Q: What does r2SCAN+rVV10 with HSE06 band edges give for the tetragonal Pb₂ZrTiO₆ (100) [perovskite (110)]/tetragonal Cu₂CdSiTe₄ (110) heterointerface?
A: The valence band offset (Pb₂ZrTiO₆ relative to Cu₂CdSiTe₄) is -2.02 eV.

Task: estimate the r2SCAN+rVV10 result for hexagonal Hf (101̄0) deposited on enargite Cu₃AsS₄ (110) (remark: this method failed a lab check: work of separation).
Answer: work of separation 4.59 J/m2

Task: estimate the DFT (r2SCAN) result for GaTa in Cmmm, #65.
Answer: heat of formation -0.17 eV atom⁻¹

Task: estimate the DFT (r2SCAN) result for InCo₆Ge in P4/mmm, #123.
Answer: heat of formation 0.09 eV atom⁻¹

Task: estimate the HSE06 with r2SCAN's spin-orbit shift result for ScOBr on GeSe.
Answer: calculated band gap of GeSe 1.82 eV and calculated band gap of ScOBr 4.83 eV

Q: What does r2SCAN+rVV10 with HSE06 band edges give for the tetragonal Ba₂TiSi₂O₈ (100)/hexagonal MoSe₂ (0001) heterointerface?
A: The valence band offset (Ba₂TiSi₂O₈ relative to MoSe₂) is -2.58 eV and the conduction band offset (Ba₂TiSi₂O₈ relative to MoSe₂) is 1.88 eV.

Task: estimate the r2SCAN+rVV10 result for cubic TiN (100) deposited on cubic AgCl (100) (remark: this method failed a lab check: work of separation).
Answer: work of separation 1.06 J/m2

Q: What does DFT (r2SCAN) give for Heusler AlTiCu₂?
A: The bulk modulus is 150 GPa.

Q: What does r2SCAN+rVV10 give for TaSiAs in P4/nmm, #129?
A: The W_adh with MgO(001) (DFT, r²SCAN+rVV10) is 0.44 J/m2.

Task: estimate the r2SCAN+rVV10 result for cubic HfW₂ (100) deposited on cubic ThN (100).
Answer: work of separation 3.39 J/m2, minimum distance across the interface d_min 2.12 Å and contact potential difference 1.81 eV

Q: What does HSE06 + SOC give for the InₓGa₁₋ₓN (x = 0.0625)/AlN interface, (0001) orientation, at the in-plane lattice constant of GaN?
A: The conduction band offset (AlN relative to In₀.₀₆₂₅Ga₀.₉₃₇₅N) is 1.54 eV, the calculated band gap of In₀.₀₆₂₅Ga₀.₉₃₇₅N is 2.96 eV and the calculated band gap of AlN is 5.08 eV.

Task: estimate the DFT (r2SCAN) result for CaRa₂O₃ in P3̄m1, #164.
Answer: heat of formation -2.63 eV atom⁻¹

Q: What does r2SCAN+rVV10 give for hexagonal Ru (101̄1) deposited on fcc Cu (100), lattice match 3?
A: The work of separation is 4.30 J/m2, the minimum distance across the interface d_min is 2.50 Å and the contact potential difference is 0.441 eV.

Q: What does r2SCAN+rVV10 with HSE06 band edges give for the cubic Si (110)/monoclinic Y₂SiO₅ (201̄) heterointerface?
A: The valence band offset (Si relative to Y₂SiO₅) is 4.31 eV and the conduction band offset (Si relative to Y₂SiO₅) is -1.13 eV.

Q: What does r2SCAN+rVV10 give for fcc Pt (111) deposited on bcc Ra (111)?
A: The work of separation is 2.86 J/m2, the minimum distance across the interface d_min is 2.80 Å and the contact potential difference is 3.59 eV.

Q: What does r2SCAN+rVV10 give for rhombohedral Ni₃S₂ (101̄1) deposited on tetragonal AgIn₅Se₈ (001)?
A: The minimum distance across the interface d_min is 2.37 Å and the interface dipole barrier is -0.0281 eV.

Q: What does r2SCAN+rVV10 with HSE06 band edges give for the tetragonal Pb₂ZrTiO₆ (100) [perovskite (110)]/cubic PbTe (110) heterointerface?
A: The valence band offset (Pb₂ZrTiO₆ relative to PbTe) is -2.12 eV and the conduction band offset (Pb₂ZrTiO₆ relative to PbTe) is 0.959 eV.

Task: estimate the r2SCAN+rVV10 with HSE06 band edges result for the cubic Dy₂O₃ (110)/cubic Cs₂SnCl₆ (110) heterointerface (remark: 4f levels left out).
Answer: valence band offset (Dy₂O₃ relative to Cs₂SnCl₆) 1.79 eV and conduction band offset (Dy₂O₃ relative to Cs₂SnCl₆) 3.36 eV

Task: estimate the r2SCAN+rVV10 result for the Ni (111)/SrMoO₄ (001) interface (remark: this method failed a lab check: a work of adhesion's change between two substrates).
Answer: work of separation 0.800 J/m2, work of adhesion Wad (at most 2γ_metal) 0.804 J/m2 and angle of contact 132 deg

Task: estimate the r2SCAN+rVV10 result for Pbam PbZrO3(001) on Fm-3m MgSe(100).
Answer: work of separation 0.827 J/m2, minimum distance across the interface d_min 2.12 Å and interface dipole barrier -1.02 eV

Task: estimate the r2SCAN+rVV10 with HSE06 band edges result for cubic Ca₃SnO (110) with a bcc W (110) overlayer (remark: this method failed a lab check: a barrier's change between two metals on one substrate).
Answer: Schottky barrier Φn 0.439 eV and Schottky barrier Φp -0.198 eV

Q: What does r2SCAN+rVV10 give for β-Mo₂N (001) deposited on orthorhombic Cu₂GeTe₃ (010)?
A: The work of separation is 1.62 J/m2, the minimum distance across the interface d_min is 1.96 Å and the contact potential difference is -0.885 eV.

Task: estimate the r2SCAN+rVV10 with HSE06 band edges result for monoclinic ScNbO₄ (110) with a fcc Al (111) overlayer (remark: this method failed a lab check: a barrier's change between two metals on one substrate).
Answer: Schottky barrier Φn 0.741 eV and Schottky barrier Φp 4.40 eV

Task: estimate the r2SCAN+rVV10 with HSE06 band edges result for I4/mmm Gd2BiO2(001) on I-4 ZnAl2Te4(100) (remark: this method failed a lab check: a barrier's change between two metals on one substrate; 4f levels left out).
Answer: Schottky barrier Φn 1.80 eV and Schottky barrier Φp 0.400 eV

Q: What does DFT (r2SCAN) give for IrGe on Si(001)?
A: The interface energy is -0.134 J/m2.

Q: What does r2SCAN+rVV10 give for cubic ScSb (100) deposited on cubic Y₃Al₅O₁₂ (100) (remark: this method failed a lab check: work of separation)?
A: The work of separation is 1.13 J/m2.

Task: estimate the r2SCAN+rVV10 result for tetragonal NbAs (103) deposited on orthorhombic LiC (101).
Answer: minimum distance across the interface d_min 2.22 Å and interface dipole barrier 1.30 eV

Q: What does r2SCAN+rVV10 give for orthorhombic AlInN₂ (010) [wurtzite (10-10)] deposited on tetragonal Sr₂ZnN₂ (110)?
A: The work of separation is 1.34 J/m2, the minimum distance across the interface d_min is 2.44 Å and the interface dipole barrier is 2.23 eV.

Task: estimate the r2SCAN+rVV10 with HSE06 band edges result for tetragonal Cu₂ZnGeSe₄ (103) with a fcc Au (111) overlayer (remark: this method failed a lab check: a barrier's change between two metals on one substrate).
Answer: Schottky barrier Φn 0.316 eV and Schottky barrier Φp 0.479 eV

Q: What does r2SCAN+rVV10 with HSE06 band edges give for the monoclinic HfO₂ (111̄)/X₁-La₂SiO₅ (010) heterointerface?
A: The valence band offset (HfO₂ relative to La₂SiO₅) is 0.181 eV and the conduction band offset (HfO₂ relative to La₂SiO₅) is -0.396 eV.

Task: estimate the r2SCAN+rVV10 with HSE06 band edges result for tetragonal BaO₂ (110) with a hexagonal PdTe (101̄0) overlayer (remark: this method failed a lab check: a barrier's change between two metals on one substrate).
Answer: Schottky barrier Φn 2.63 eV and Schottky barrier Φp 1.23 eV

Task: estimate the r2SCAN+rVV10 result for A15 Nb₃Au (111) deposited on fcc Au (111).
Answer: work of separation 3.46 J/m2, minimum distance across the interface d_min 2.73 Å and contact potential difference -1.32 eV